hexagonal PuAl3 (P63/mmc): calculated and measured properties

### Formation energy
| source | value | notes |
|---|---|---|
| r2SCAN meta-GGA | -0.375 eV/atom | calculated |
| experiment | -35.4 kcal/mol, or -0.384 eV/atom | formation enthalpy, 298 K |

### Density
| source | value | notes |
|---|---|---|
| r2SCAN meta-GGA | 7.01 g/cm³ | calculated |
| experiment | 6.894 g/cm³ | hexagonal, form stable below 1188 K, X-ray density |